According to DFT (PBE), anti-Ruddlesden–Popper Ca4As2O (I4/mmm) has an average electron effective mass of 0.25 m₀.

According to DFT (PBEsol), orthorhombic ordered Si0.5Ge0.5 (Imm2) has a mean atomic volume of 21 Å³/atom.

At the DFT (PBE) level, YNbO4 (P-4m2) (at 12 GPa) (remark: doubtful) shows an average electron effective mass of 0.61 m₀.

At the PET-OMat-S (machine-learned potential) level, monoclinic ordered PtGe0.25Si0.75 (Pm) shows a formation energy per atom of -0.6 eV/atom.

According to DFT (PBE), RhPtPb4 (I422) (+2.25% shear strain between [001] and [110]) has an electronic density of states near the Fermi level (within about 0.2 eV) of 0.570 states/eV per atom, a strain energy of 0.586 meV/atom and a tangential stress of 0.376 GPa.

At the DFT (PBEsol) level, cubic Ta2MoHg (Fm-3m) (at 8 GPa) shows a lowest zone-center optical phonon frequency (negative if imaginary) of 127.1 cm⁻¹.

According to DFT (PBE), a nanosheet of tantalum disulphide has a work function of 5.0 eV.

At the DFT (PBE) level, tetragonal B2Te5 (I4/m) (remark: without LO-TO splitting) shows a highest phonon wavenumber at q = 0 (without LO–TO splitting) of 619 cm⁻¹.